r2SCAN ΔSCF run on a-InGaZnO4 (cooling rate 270 K/ps), O atom (neighbours Ga at 1.92 Å (which has 5 O), Zn at 1.94 Å (4 O), Zn at 2.08 Å (5 O), In at 2.36 Å (6 O)), defect-free, melt-quenched sample 7 (remark: not checked against measurements; a learned potential made the glass) finished: O 1s core-level shift (CLS) from the mean O binding energy in the pristine film = -0.28 eV
rev-vdW-DF2 run on H–Si(111) (one H on each surface Si), ordered monolayer of the alkene C20H40 (Si-H* + R-CH=CH2 → Si-CH2CH2R*, R = octadecyl), 3.91 × 10¹⁴ molecules/cm², 2 per cell (remark: this kind of calculation missed its lab check; such changes were mostly too negative) finished: ΔΦ (vacuum level shift, no band bending) = -0.75 eV
PBEsol on r2SCAN geometries run on copper dialuminide (I4/mcm, No. 140), point defect Ir_Al, element-rich limits at μi = μi(pure element) or where a vacancy formation energy reaches zero, other compounds neglected (remark: not checked against measurements) finished: E_sol(Ir), Cu-rich, μ_Ir = E_bulk(Ir) = -0.46 eV, E_sol(Ir), Al-rich, μ_Ir = E_bulk(Ir) = -0.19 eV
r2SCAN run on amorphous Ga-Zn-O with Ga:Zn = 1:2, Ga atom (bonded to 4 O; 3.68 Å from the defect) at an O vacancy (charge +2; the missing O was bonded to 4 Zn; nearest metals Zn at 2.1 Å, Zn at 2.4 Å, Zn at 2.5 Å, Zn at 2.9 Å and Ga at 3.0 Å) (remark: such values missed their lab check; a learned potential made the glass; includes a lasting rearrangement of the glass) finished: gallium-71 quadrupolar coupling C_Q = 18.5 MHz, quadrupole asymmetry parameter η = 0.25
B2GP-PLYP-D3(BJ)//ωB97X-D3(BJ) run on gas-phase reaction e + CH2ClBr → CH2Cl + Br⁺ + 2e (remark: this method's mean absolute error is over its lab check's limit) finished: 0 K thermochemical limit for the reaction = 14.30 eV
HSE06-D3(BJ)//r2SCAN+rVV10 run on surface-fluorinated α-Al2O3(0001), 15.3 F nm⁻², reaction Al* + 3 F* + H2(g) → Al vacancy + AlHF2(g) + HF(g) at a top Al atom (originally bonded to 3 O and 3 F), surface area of 1.37 nm² per cell (remark: r2SCAN+rVV10 missed its lab check on which materials etch) finished: overall reaction energy per atom removed = 6.05 eV
scalar-relativistic CCSD(T) run on free pair of neutral rubidium and hafnium atoms, lowest state identified, atoms colliding head-on, vs. initial relative kinetic energy (remark: not checked against measurements; lacks spin-orbit coupling, which matters here) finished: turning-point distance for a collision energy of 1 eV = 2.548 Å, turning-point distance for a collision energy of 3 eV = 2.189 Å, turning-point distance for a collision energy of 10 eV = 1.829 Å, turning-point distance for a collision energy of 30 eV = 1.518 Å, turning-point distance for a collision energy of 100 eV = 1.195 Å
transition-state theory on HSE06-D3(BJ)//r2SCAN+rVV10 run on amorphous TiO2 with 4.1 OH/nm², reaction Ru(chd)(CO)3 → Ru(chd)(CO)2* + CO (Ru(chd)(CO)3 = tricarbonyl(1,3-cyclohexadiene)ruthenium), 10 Pa gas pressure, 1.46 nm² cell (remark: r2SCAN+rVV10 missed its lab check on sticking probabilities; a lower path may exist; one patch of a glass that a learned potential made) finished: Arrhenius activation energy at 250 °C, relative to the adsorbed state = 1.84 eV, log k (base 10, k in s⁻¹) for the surface reaction from the adsorbed state at 250 °C = -4.5, log10 of the back-reaction rate constant in s⁻¹ at 250 °C = 8.0, log10 of the reaction probability per impingement at T = 250 °C = -12.8
rev-vdW-DF2 run on atomic N adsorbed on bare NiSi(010), in the setting Pnma, whose b is the shortest axis, areal density of adsorbates: 0.89 nm⁻² (remark: not checked against measurements; the thin slab distorts; the surface is metastable, as it has a lower form) finished: adsorption energy E_ads (negative = exothermic) = -6.22 eV, adsorption energy with respect to 1/2 N2(g) = -1.06 eV
transition-state theory on CCSD(T)//PBE0-D3(BJ) run on gas-phase reaction RuCp(allyl)(CO) + H2 → RuCpH(CO) + propene (remark: not checked against measurements; oxidative addition wasn't searched) finished: log10(k_obs/s⁻¹) under pseudo-first-order conditions, 100 Pa co-reactant, 200 °C = -17.8, log10(k_obs/s⁻¹) under pseudo-first-order conditions, 100 Pa co-reactant, 300 °C = -13.9, log10(k_obs/s⁻¹) under pseudo-first-order conditions, 100 Pa co-reactant, 400 °C = -11.2
scalar-relativistic r2SCAN run on free pair of neutral arsenic and osmium atoms, lowest electronic state found, interaction energy divided by the bare nuclear Coulomb repulsion (remark: not checked against measurements; lacks spin-orbit coupling, which matters here) finished: screening function at r = 1.6 Å = 0.000319, screening function at r = 1.8 Å = -3.8e-05, screening function at r = 2 Å = -0.000181
r2SCAN+rVV10 run on wurtzite GaN co-doped with Ca (25% of cation sites) and Zr (25% of cation sites), stress-free, Ga24Ca12Zr12N48 SQS supercell, one configuration finished: mean Born effective charge of nitrogen at right angles to the c axis = -2.88 e, average cc component of the Born effective charge tensor of N = -3.01 e
transition-state theory on rev-vdW-DF2//r2SCAN+rVV10 run on amorphous HfO2 with 6.7 OH/nm², reaction O-H* + Ru(EtCp)2 → O-Ru(EtCp)* + EtCpH (Ru(EtCp)2 = bis(ethylcyclopentadienyl)ruthenium) at a full inhibitor layer of ethanol (bound by EtOH + OH* → C2H5O* + H2O; 5.9 per nm²), less one molecule per cell,, 10 Pa gas pressure, 1.19 nm² cell (remark: not checked against measurements; one patch of a glass that a learned potential made; with estimated vibrations) finished: Arrhenius activation energy for desorption of the gaseous product at 250 °C = 0.60 eV, log10 of the first-order rate constant for desorption of the gaseous product in s⁻¹ at 250 °C = 13.0
r2SCAN run on La2MgNi2 (P4/mbm), r2SCAN structure finished: resistivity–mean free path product for transport along a, constant-λ approximation = 19.7 ×10⁻¹⁶ Ω m², ρ₀λ product along c (constant mean free path approximation) = 14.0 ×10⁻¹⁶ Ω m², ratio λ/⟨σ⟩ of mean free path to direction-averaged conductivity (constant λ) = 17.4 ×10⁻¹⁶ Ω m²
r2SCAN run on interstitial boron impurity at the Σ5 (310)[001] symmetric tilt grain boundary of CsCl-type NiAl, 0.78 nm² per solute atom (remark: not checked against measurements; the host has moments that may be an artifact) finished: effect of solute on work of separation, per solute atom, Rice-Wang (positive = cohesion-enhancing, negative = embrittling), ground-state solute site on either fracture surface = 0.26 eV, change in the Griffith work of interfacial separation due to the solute (most stable site on either fracture surface) = 0.05 J/m^2, surface segregation energy from an interstitial site in bulk NiAl, solute at its most stable site on either fracture surface (negative if bound) = -3.35 eV
B2GP-PLYP-D3(BJ)//ωB97X-D3(BJ) run on gas-phase dissociation InCl2(StBu) → InCl(StBu) + Cl (remark: not checked against measurements) finished: bond dissociation energy (BDE) at 0 K = 3.75 eV